Calculated properties

[PBEsol] LaYAl2O6 [R32, no. 155], neutral V_{O} (6-fold site), cell size N_atoms = 40: theoretical largest spacing between adjacent energy levels near the Fermi level = 2.371 eV, theoretical energy gap between occupied and unoccupied states = 1.642 eV
[r2SCAN] ordered Sc0.6Ga0.2Al0.1In0.1N [Amm2, no. 38]: me* = 0.31 m0
[PET-OMat-S (machine-learned potential)] In3AlO6 [R3], neutral Al vacancy, 40-atom cell, from the pure elements: defect formation energy = 11.9 eV
[PBE] ScInGa2O6 [R3, no. 146], Sn_{Ga} (site 2 of 2), 25% Sn doping: lattice parameter along the a axis = 5.366 Å, lattice parameter c = 14.29 Å, doped-site bond distance d_avg, averaged over the 6 nearest neighbours = 2.216 Å, ΔV_atom/V_atom = 4.675 %
[PW91] Al2NP [P3m1, no. 156], (11-20) face, film thickness 12.2 Å (remark: doubtful: it includes the strain energy of another functional's geometry): surface energy γ = 0.2 J m⁻²
[LDA] HfSe2, neutral V_{Se} in a sheet, cell size N_atoms = 36 (remark: doubtful): total spin magnetic moment of the cell = 0.076 Bohr magnetons
[PBE] rock-salt PbSe [Fm-3m, no. 225], (110) face, film thickness 11.0 Å: ionization energy = 4.5 eV
[PBE+D3(BJ)] BiSbS3 [R3m, no. 160], 2D sheet, 3-layer (remark: doubtful): electron affinity χ = 5.2 eV
[WC] hexagonal-diamond Ge [P63/mmc], (10-10) surface, 13.9 Å film, hydrogen-capped: electron affinity χ = 3.6 eV
[PBE+D3(BJ)-ATM] AlGaSb2 [P-4m2]: cell volume per atom = 29 Å3/atom
[PBE] SiCO4 [C2221, no. 20], N_{O} (site 1 of 2), 12.5% N doping: lattice parameter along the a axis = 6.424 Å, cell length b = 6.406 Å, lattice parameter c = 6.254 Å, average distance from the dopant atom to the nearest neighboring atom = 1.419 Å, ΔV_atom/V_atom = 1.305 %
[PBE+D3(BJ)] HfTaTe4 [P-3m1, no. 164], Zr_{Hf}, 1 out of 4: ΔE_sub = -0.2 eV
[vdW-DF-cx] YInN2 [P4/mmm, no. 123], (110) face, film thickness 7.2 Å: theoretical bandgap energy = 0.0 eV
[PBEsol] Be4TiV [F-43m, no. 216], neutral Va_{Ti}, 24-atom supercell, elemental reference states: defect formation energy = 3.4 eV
[PET-OMat-S (machine-learned potential)] ordered Hf0.5Ti0.5GeO4 [Immm, no. 71]: ΔE_mix vs. Cmmm TiGeO4 and Cmmm HfGeO4 = 3.677 meV per atom
[r2SCAN] Si3C [P-4m2], Sb substituting for Si (next to 4 Si), 16.7% Sb: N(E) within ~0.4 eV of EF = 0.211 states/eV per atom
[HSE06@PBE] LiBeAs [P4/nmm, no. 129], (100) face, film thickness 7.5 Å: ionization energy = 4.5 eV
[PBE+D3] ordered ZnS0.5Te0.5 [P3m1, no. 156], (11-20) face, film thickness 8.1 Å: theoretical bandgap energy = 2.0 eV [expt.: bulk ZnS0.5Te0.5 (alloy): band gap = 2.36 eV]
[PBEsol] RhBi, (10-10) film, about 7 Å thick, with Zn for the outermost Bi (remark: doubtful): N(E) within ~0.2 eV of EF = 0.532 states/eV per atom
[vdW-DF-cx] Co2AgCu [Cm], (010) surface, 7.7 Å film: N(E) within ~0.2 eV of EF = 1.003 states/eV per atom, spin polarization near EF = -69.97 %, maximum atom-resolved spin moment = 1.773 Bohr magnetons
[SevenNet-l3i5 (machine-learned potential)] L12 LaSn3, (111) face, film thickness 8.2 Å: surface energy γ = 0.3 J m⁻²
[PBEsol] Pd, (111) face, film thickness 17.9 Å: surface energy γ = 1.8 J m⁻² [expt.: Pd (fcc, Fm-3m): mean surface energy = 2.1 J/m²]
[WC] Mg2Zn2S3Se [P3m1], (11-20) surface, 7.9 Å film: electron affinity χ = 3.3 eV
[HSE06@PBE] zinc-blende AlP [F-43m], (110) surface, 7.8 Å film: electron affinity χ = 4.1 eV